crystal; space group; method; d_avg (Si site to first-shell neighbours) [angstrom]
SnSi₄O₉; C2; r2SCAN; 1.685
NaSiH; P2₁/m; r2SCAN; 1.546